ordered Cd0.8Zn0.2S in R3m; DFT (PBEsol); computed band gap Eg: 1.1 eV
TiV6Mo5 in Cmmm; HSEsol; average DOS within approximately ±0.4 eV of the Fermi level: 0.860 states/eV per atom